HSE06-D3(BJ) run on β-Si3N4(0001) with NH2 and NH coverages of 6.0 and 6.0 nm⁻², band of the N-H stretch of hydrogen-bonded NH bonded to two Si (the higher in wavenumber of 2 such; one mode per cell) at the reacting site after the step N-H* + SiMe3Cl → N-SiMe2Cl* + CH4, 1.5 nm² cell (remark: not checked against measurements; the product may have lower forms) finished: IR intensity per cell with the field normal to the surface = 20 km/mol
rev-vdW-DF2 run on α-cristobalite SiO2(101) with 4.9 single silanols per nm², band of the C-C stretch of CH2 bonded to C and Si (mixed with the rock of CH3 bonded to C; C-C stretch of CH3 bonded to C; the lower in wavenumber of 2 such; one mode per cell) at the reacting site after the step O-H* + Si(nPr)(OMe)3 → O-Si(nPr)(OMe)2* + MeOH, 1.6 nm² cell (remark: not checked against measurements; the product may have lower forms) finished: IR intensity per cell with the field normal to the surface = 0.1 km/mol
PBEsol run on H–Ge(100)(2×1) with one Ge–H bond per dimer atom, band of the N-C stretch of CH2 bonded to C and N (mixed with the N-C stretch of CH3 bonded to N; skeletal bend at Hf bonded to Ge and three N; one mode per cell) at the reacting site after the step Ge-H* + Hf(NEtMe)4 → Ge-Hf(NEtMe)3* + HNEtMe, 1.3 nm² cell (remark: not checked against measurements; the product may have lower forms; rough, from few k-points) finished: IR intensity per cell summed over both in-plane directions = 20 km/mol
r2SCAN+rVV10 run on Si(110), with one H on each top Si atom, band of the Mo-Cl stretch of Cl bonded to Mo (mixed with the motion of the slab's own bonds; one mode per cell) at the reacting site after the step Si-H* + MoO2Cl2 → Si-MoO2Cl* + HCl, 1.3 nm² cell (remark: not checked against measurements; this method's intensities are noisy on Si and Ge, and weak ones by twofold or more; the product may have lower forms) finished: IR intensity per cell with the field normal to the surface = 10 km/mol
PBEsol run on hydroxylated α-Al2O3(0001) surface with 15.3 bridging OH groups per nm², band of the bend of OH bonded to two Al (the lower in wavenumber of 2 such; 5 modes per cell), 1.4 nm² cell (remark: not checked against measurements) finished: IR intensity per cell with the field normal to the surface = 13 km/mol
PBEsol run on hydroxylated m-HfO2(001) with 7.6 bridging OH/nm², band of the O-H stretch of hydrogen-bonded OH bonded to two Hf (2 modes per cell) at the reacting site before the step O-H* + SiMe3(NMe2) → O-SiMe3* + HNMe2, 1.1 nm² cell (remark: not checked against measurements; rough, from few k-points) finished: IR intensity per cell summed over both in-plane directions = 2700 km/mol
rev-vdW-DF2 run on (10-10) face of AlN whose topmost Al atoms each carry one NH2 and whose topmost N atoms each carry one H, band of the symmetric N-H stretch of weakly hydrogen-bonded NH2 bonded to Al and Mo (one mode per cell) at the reacting site after the step N-H* + MoO2Cl2 → N-MoO2Cl* + HCl, 0.9 nm² cell (remark: not checked against measurements; the product may have lower forms) finished: IR intensity per cell with the field normal to the surface = 0.1 km/mol